Computed values

| Compound | Space group | System | Method | Remark | ⁶⁹Ga isotropic hyperfine coupling [MHz] | Axial hyperfine coupling constant b of ⁶⁹Ga (with A∥ = a + 2b) [MHz] |
|---|---|---|---|---|---|---|
| beta-Ga2O3 | C2/m | Mg on Ga's site, charge 0, spin 1/2, on the Ga site with 6 O at a mean 2.00 Å, about C1 symmetry, nucleus: Ga with 4 O at 1.81 to 1.92 Å, 1.92 Å from the atom with the most spin | PBEsol on HSE06 geometries | the isotropic part lacks core polarization | -56.6 | 1.78 |
| wurtzite GaN | - | v_Ga, charge -2, spin 1/2, about Cs symmetry, nucleus: Ga with 4 N at 1.94 to 1.96 Å, 4.74 Å from the atom with the most spin, mean of 2 alike | r²SCAN on HSE06 geometries | the isotropic part lacks core polarization; in a test radical the isotropic part was over 25% off the all-electron value | 3.33 | 2.04 |
| InGaZnO4 | P2/m | N on O's site next to Zn on Ga's site, Ga and Zn ordered in rows, charge +1, spin 1/2, on the O site with 2 Ga and 2 Zn at a mean 1.99 Å, about Cs symmetry, nucleus: Ga with 3 O at 1.84 Å and 1 N at 1.88 Å, 1.88 Å from the atom with the most spin | PBEsol on HSE06 geometries | this charge is never the stable one; the isotropic part lacks core polarization | -64.8 | 2.17 |
| zinc-blende GaAs | F-43m | interstitial As, charge 0, spin 1/2, about Cs symmetry, nucleus: Ga with 4 As at 2.35 to 2.50 Å, 2.35 Å from the atom with the most spin | PBEsol on HSE06 geometries | the isotropic part lacks core polarization | -35.0 | -1.42 |
| zinc blende GaP | - | v_P, charge +2, spin 1/2, about C3v symmetry, nucleus: Ga with 3 P at 2.31 Å, 4.32 Å from the atom with the most spin | DD-PBE0 on HSE06 geometries | this charge is never the stable one; the isotropic part lacks core polarization | 30.2 | 23.7 |